Computed values

InGa5Al2N8 (C222, orthorhombic), oxygen atom occupying a nitrogen lattice site (O_N) (next to 1 Al, 2 Ga and 1 In), 1 in 16
functional: DFT-r2SCAN
substitution energy: -0.96 eV

Rh6In3B2Sn2 (P-62m, hexagonal), neutral vacant indium site (Va_In), 26-atom cell, from the pure elements
functional: PET-OMat-S (machine-learned potential)
E_form: 2.31 eV

PdAl3 (Pnma, orthorhombic), tin atom occupying an aluminum lattice site (Sn_Al) (9-fold site), 1 in 24
functional: DFT-HSE06
substitution energy: 0.63 eV

Hf2VS4Te2 (C2/m, monoclinic), two-dimensional (2D) nanosheet, 2 layers
functional: BEEF-vdW
vacuum work function: 5.72 eV

Mg3PdAl (Pmmn, orthorhombic)
functional: DFT-r2SCAN
formation energy from the elements: -0.33 eV/atom

Cd5Se2Te3 (100) (Imm2, orthorhombic), 9.0 Å film
functional: vdW-DF2
calculated Eg^dir: 1.142 eV

WInO4 (P2_1/c, monoclinic), sulfur atom occupying an oxygen lattice site (S_O) (2-fold site), 1 in 16
functional: vdW-DF
remark: doubtful: it includes the strain energy of another functional's geometry
substitution energy: 3.26 eV

HgZn2SSe2 (010) (Imm2, orthorhombic), 6.1 Å film
functional: HISS
EA: 3.79 eV

K2WCl4Br2 (I4/m, tetragonal), neutral copper interstitial (Cu_i), 36-atom cell
functional: DFT-PBEsol
remark: doubtful: two programs disagree under PBEsol
density of electronic states g(E) within roughly 0.4 eV on either side of the Fermi level: 0.422 states/eV per atom
largest atomic spin magnetic moment: 1.404 μB

HfTi2VN4 (P4mm), neutral V-on-Hf antisite, 32-atom cell
functional: DFT-r2SCAN
mean radial shift ⟨Δr⟩ of the defect's first neighbours (negative if inward): -0.025 Å
maximum displacement of a host atom from its unrelaxed position: 0.099 Å

BaPd3O4 (Pm-3n, cubic)
functional: DFT-PBEsol
density of electronic states g(E) within roughly 0.4 eV on either side of the Fermi level: 0.374 states/eV per atom

BaMgAsH (P4/nmm, tetragonal), neutral vacant hydrogen site (Va_H), 32-atom cell
functional: DFT-PBEsol
remark: doubtful: the moment doesn't fit the electron count, so bands are partly filled on this k-mesh
total spin magnetic moment of the cell: 0.774 μB
largest atomic spin magnetic moment: 0.021 μB

Mg3La4Y (110) (P4/mmm, tetragonal), 13.6 Å film
functional: vdW-DF-cx
remark: doubtful: it includes the strain energy of another functional's geometry
surface energy σ: 1.06 J m-2

BSe (boron monoselenide), gallium atom occupying a boron lattice site (Ga_B) in a sheet, 1 in 32
functional: HISS
calculated largest energy gap near the Fermi level: 4.150 eV
calculated occupied-unoccupied gap: 4.150 eV

PbBi2Te4 (C2/m, monoclinic)
functional: r2SCAN+rVV10
cell parameter a: 7.708 Å
lattice parameter b: 4.447 Å
cell parameter along the c axis: 14.50 Å
ρ_calc: 7.707 g/cc
average nearest-neighbor distance: 3.135 Å
average distance from Te to its 3 nearest neighbors: 3.148 Å
expt.: PbBi2Te4 (trigonal, R-3m): density = 7.93 g/cm³ (X-ray density)

PdAuIn (11-20) (R-3m, rhombohedral), 8.8 Å film
functional: DFT (LDA)
remark: doubtful: it includes the strain energy of another functional's geometry
surface energy σ: 1.01 J m-2

V3Ni5 (Pbam, orthorhombic)
functional: DFT (LDA)
density of electronic states g(E) within roughly 0.4 eV on either side of the Fermi level: 1.065 states/eV per atom

LiVSe2 (11-20) (R3m, rhombohedral), 6.7 Å film
functional: SCAN+rVV10
EA: 4.81 eV

NiCu2Al (11-20) (R3m, rhombohedral), 7.9 Å film
functional: HISS
vacuum work function: 4.13 eV

AuCu5Zn2 (Pbam, orthorhombic), neutral vacant copper site (Va_Cu) (site 2 of 3), 32-atom cell
functional: rMS-RPBEl
density of electronic states g(E) within roughly 0.4 eV on either side of the Fermi level: 0.291 states/eV per atom

TiCo5 (Cmmm, orthorhombic)
functional: optB88-vdW
net magnetization: 0.89 μB/atom

Rh4CoGa5 (P4/mmm), (110) surface, 8.4 Å film
functional: DFT-PBEsol
average nearest-neighbor distance: 2.504 Å
distance between the top and bottom atomic planes of the slab: 6.609 Å
min. internuclear distance: 2.368 Å

La3Ag2Al7 (R-3m, rhombohedral), neutral vacant aluminum site (Va_Al) (6-fold site), 48-atom cell, from the pure elements
functional: r2SCAN+D4
E_form: 2.19 eV

ScGaAl (Pnma, orthorhombic)
functional: DFT-PBEsol
density of electronic states g(E) within roughly 0.4 eV on either side of the Fermi level: 0.548 states/eV per atom
G_VRH: 53.36 GPa
E_Hill: 133.8 GPa
Poisson's ratio (Hill): 0.254
polycrystalline longitudinal sound velocity: 6.038 km s⁻¹
transverse elastic wave velocity in the polycrystal: 3.468 km s⁻¹

MgAgCl3 (R-3, rhombohedral)
functional: r2SCAN+D3(BJ)
remark: doubtful
hole effective mass mh* harmonically averaged over directions: 2.258 m0

MgCd2HgSe4 (I-42m, tetragonal)
functional: GW (G0W0 from PBE)
calculated energy gap: 1.49 eV

In4GeS3 (100) (Pmmn, orthorhombic), 8.3 Å film
functional: optPBE-vdW
vacuum work function: 4.22 eV

AgCd2AlO4 (I-42m, tetragonal), bismuth atom occupying a cadmium lattice site (Bi_Cd), 1 in 8
functional: DFT-r2SCAN
cell parameter a: 5.138 Å
cell parameter along the c axis: 8.870 Å
average bond length at the dopant site (4 nearest neighbors): 2.243 Å
atomic volume change ΔΩ/Ω0: 2.198 %

Mg2SiO4 (Cmc21), Co substituting for Mg (6-fold site), 12.5% Co
functional: DFT-PBEsol
total spin magnetic moment of the cell: 3 μB
largest atomic spin magnetic moment: 2.449 μB

CsClF6 (11-20) (R-3m, rhombohedral), 8.6 Å film
functional: DFT-HSE06
EA: 4.52 eV

Cs2HgClBr3 (100) (Immm, orthorhombic), 5.4 Å film
functional: HISS+SOC
EA: 3.27 eV

Zr2S3 (010) (C2/m, monoclinic), 5.4 Å film
functional: DFT-HSE06
calculated energy gap: 0.00 eV